polar orthorhombic (Pca21) ZrO2 with Mg on 3.12% of the cation sites and Mo on 3.12% of the cation sites (stress-free, one quasi-random Zr30MgMoO64 cell, lowest unconstrained path found for polarization reversal in 32 formula units) was studied in r²SCAN (remark: not checked against measurements), where its polarisation switching barrier equals 18.1 meV per formula unit.
HfO2:Tm (Pca2₁, 12.5% cation-site substitution, 3.12% of O sites vacant for charge balance) (0 GPa, one Hf28Tm4O62 quasirandom supercell, spatially uniform +P to −P switching, cross-plane oxygen motion through Pbcm) was studied in r2SCAN+rVV10 (remark: not checked against measurements), where its polarisation switching barrier equals 182.8 meV per formula unit, its reaction energy of polarization switching, E_final − E_initial, without dopant rearrangement equals 19.8 meV per formula unit and its half the switched polarization along c equals 70.0 μC/cm².
Within GGA-PBEsol, Ge-doped polar orthorhombic Hf0.25Zr0.75O2 (Pca2₁) with Ge on 3.12% of cation sites (fully relaxed, one Zr24Hf7GeO64 SQS, lowest unconstrained polarization switching pathway found for 32 f.u.) (remark: not checked against measurements) is found to have a polarisation switching barrier of 25.9 meV per formula unit.
Within r²SCAN, polar orthorhombic (Pca21) HfO2 with Gd on 6.25% of the cation sites and F on 3.12% of the anion sites (fully relaxed at zero stress, one Hf30Gd2O62F2 special quasirandom structure, uniform switching path that exchanges the polar and spacer layers) (remark: not checked against measurements; another path to the same state is lower) is found to have a polarisation switching barrier of 69.2 meV per formula unit.